| Compound | Symmetry | Functional | Result |
|---|---|---|---|
| beta-DyAl3 | - | r2SCAN | electron occupation of the 5d subshell per dysprosium atom 2.7; occupied Dy 5d band center relative to the Fermi level -2.43 eV; electron occupation of the 3p subshell per aluminum atom 2.0; occupied Al 3p band center relative to the Fermi level -3.25 eV |
| TlCeP2S7 | P21/c, monoclinic | r2SCAN+rVV10 | electron occupation of the 6s subshell per thallium atom 2.0; centroid of the occupied Tl 6s PDOS (E_VBM = 0) -4.92 eV; electron occupation of the 6p subshell per thallium atom 0.8; electron occupation of the 5d subshell per cerium atom 1.7; electron occupation of the 4f subshell per cerium atom 1.2; centroid of the occupied Ce 4f PDOS (E_VBM = 0) -0.24 eV |
| CsLi2As | Pmmn | r2SCAN+rVV10 | electron occupation of the 5p subshell per cesium atom 5.9; centroid of the occupied Cs 5p PDOS (E_VBM = 0) -9.80 eV; electron occupation of the 4s subshell per arsenic atom 1.7; centroid of the occupied As 4s PDOS (E_VBM = 0) -9.17 eV; electron occupation of the 4p subshell per arsenic atom 4.9; centroid of the occupied As 4p PDOS (E_VBM = 0) -1.13 eV |
| GdPdSn | Pnma | r2SCAN | electron occupation of the 5d subshell per gadolinium atom 2.0; occupied Gd 5d band center relative to the Fermi level -2.31 eV; electron occupation of the 4f subshell per gadolinium atom 7.1; occupied Gd 4f band center relative to the Fermi level -5.59 eV; electron occupation of the 4d subshell per palladium atom 9.3; occupied Pd 4d band center relative to the Fermi level -3.28 eV |
| MgNi2O4 | Pbcm, orthorhombic | r2SCAN+U | electron occupation of the 3d subshell per nickel atom 8.1; occupied Ni 3d band center relative to the Fermi level -3.77 eV; electron occupation of the 2p subshell per oxygen atom 5.1; occupied O 2p band center relative to the Fermi level -3.46 eV |
| C12H16N2O4S | C2, monoclinic | r2SCAN+rVV10 | electron occupation of the 2p subshell per carbon atom 2.9; centroid of the occupied C 2p PDOS (E_VBM = 0) -4.31 eV; electron occupation of the 1s subshell per hydrogen atom 0.6; centroid of the occupied H 1s PDOS (E_VBM = 0) -5.97 eV; electron occupation of the 2p subshell per oxygen atom 4.9; centroid of the occupied O 2p PDOS (E_VBM = 0) -2.40 eV |
| CsUP3O11 | P21/c, monoclinic | r2SCAN | electron occupation of the 5p subshell per cesium atom 6.0; centroid of the occupied Cs 5p PDOS (E_VBM = 0) -5.60 eV; electron occupation of the 6d subshell per uranium atom 1.7; centroid of the occupied U 6d PDOS (E_VBM = 0) -3.38 eV; electron occupation of the 5f subshell per uranium atom 2.6; centroid of the occupied U 5f PDOS (E_VBM = 0) -1.47 eV |
| GdMgGa | P-62m, hexagonal | r2SCAN | electron occupation of the 4p subshell per gallium atom 3.0; occupied Ga 4p band center relative to the Fermi level -1.85 eV |
| Ca5YS6 | C2/m, monoclinic | r2SCAN | electron occupation of the 4d subshell per yttrium atom 2.0; electron occupation of the 3p subshell per sulfur atom 5.3; occupied S 3p band center relative to the Fermi level -4.76 eV |
| Au2AgIn | I4/mmm, tetragonal | r2SCAN | electron occupation of the 5d subshell per gold atom 9.7; occupied Au 5d band center relative to the Fermi level -4.77 eV; electron occupation of the 4d subshell per silver atom 9.8; occupied Ag 4d band center relative to the Fermi level -4.89 eV; electron occupation of the 5s subshell per indium atom 1.4; occupied In 5s band center relative to the Fermi level -6.21 eV |
| CaCoIn6 | P4/mmm, tetragonal | r2SCAN | electron occupation of the 3d subshell per cobalt atom 8.0; occupied Co 3d band center relative to the Fermi level -1.28 eV; electron occupation of the 5s subshell per indium atom 1.1; occupied In 5s band center relative to the Fermi level -5.67 eV; electron occupation of the 5p subshell per indium atom 2.2; occupied In 5p band center relative to the Fermi level -3.12 eV |
| Ba8As3PI4 | R-3m, rhombohedral | r2SCAN+rVV10 | electron occupation of the 5p subshell per barium atom 6.0; centroid of the occupied Ba 5p PDOS (E_VBM = 0) -12.85 eV; electron occupation of the 4s subshell per arsenic atom 1.8; centroid of the occupied As 4s PDOS (E_VBM = 0) -8.26 eV; electron occupation of the 4p subshell per arsenic atom 5.0; centroid of the occupied As 4p PDOS (E_VBM = 0) -0.31 eV |
| CsAsIF3 | C2/m, monoclinic | r2SCAN | electron occupation of the 5p subshell per iodine atom 5.5; centroid of the occupied I 5p PDOS (E_VBM = 0) -0.89 eV; electron occupation of the 2p subshell per fluorine atom 5.6; centroid of the occupied F 2p PDOS (E_VBM = 0) -5.32 eV |
| SrZn2Al2 | I4/mmm, tetragonal | r2SCAN | electron occupation of the 3d subshell per zinc atom 9.9; occupied Zn 3d band center relative to the Fermi level -7.47 eV; electron occupation of the 3p subshell per aluminum atom 2.9; occupied Al 3p band center relative to the Fermi level -2.75 eV |
| RbK3(SeO3)2 | P-3, trigonal | r2SCAN | electron occupation of the 2p subshell per oxygen atom 5.0; centroid of the occupied O 2p PDOS (E_VBM = 0) -1.98 eV |
| Nb3SnB2 | P63/mmc, hexagonal | r2SCAN | electron occupation of the 2p subshell per boron atom 2.4; occupied B 2p band center relative to the Fermi level -2.96 eV |